Computed values

* gas-phase dissociative ionization e⁻ + MoCp(allyl)(CO)2 → MoCp(allyl)(CO) + CO⁺ + 2 e⁻: r²SCAN-D4//ωB97X-D3(BJ) (remark: not checked against measurements; a ground state's spin is unsure) 0 K thermochemical threshold energy 16.17 eV
* Al-for-In substitution with H introduced near the bixbyite In$_2$O$_3$(001)/amorphous Al$_2$O$_3$ heterointerface, in bixbyite In$_2$O$_3$, 1.1 Å from interface 1: r²SCAN (remark: one site in one model; this method missed its lab check) r(O-H) at charge +1 0.992 Å, harmonic-approximation O-H stretch wavenumber ν̃ at q = +1 3140 cm⁻¹, anharmonic O-H stretch wavenumber, charge state +1 2781 cm⁻¹, harmonic vibrational frequency of the O-D stretch, charge +1 2286 cm⁻¹, anharmonic O-D stretch wavenumber at charge state +1 2099 cm⁻¹